Simulation summary

r²SCAN+rVV10 predicts that a cubic Ca(110)/trigonal Si₃N₄(10-10) junction has a shortest distance across of 2.27 Å and an interface dipole of -0.527 eV.
r²SCAN+rVV10 gives Pnma PtSi(101) on P-3m1 TiS2(0001) (remark: this method failed a lab check: work of separation) a work of separation of 0.977 J/m².
a dielectric-dependent hybrid+SOC gives BaZrO3/SrZr0.75Ge0.25O3 on LaInO3(001) (remark: this method failed a lab check: barrier for electrons) an electron barrier from the first layer into the second of 0.780 eV.
r²SCAN+rVV10 gives F-43m SiC(111)B on P63/mmc Sc2O2S(0001) a work of separation of 1.29 J/m², a shortest distance across of 1.70 Å and an interface dipole of 1.68 eV.
r²SCAN+rVV10 gives an orthorhombic BiTaO₄(110)/trigonal SiO₂(01-11) junction, fit 2 a work of separation of 1.91 J/m², a shortest distance across of 1.61 Å and an interface dipole of -0.643 eV.
r²SCAN+rVV10 gives silver bichromate (Ag₂Cr₂O₇) (P-1) a shear modulus of 18 GPa and a Young's modulus of 47 GPa.
r²SCAN+rVV10 gives the NiAl(110)/NaF(110) interface (remark: this method failed a lab check: a work of adhesion's change between two substrates) a work of separation of 0.710 J/m², a work of adhesion (at most twice the metal's surface energy) of 0.710 J/m² and a contact angle of 130 degrees.
HSE06+SOC gives GaN/Al0.625Ga0.375N on GaN(10−10) (remark: this method failed a lab check: barrier for holes) a hole barrier from the first layer into the second of 0.448 eV.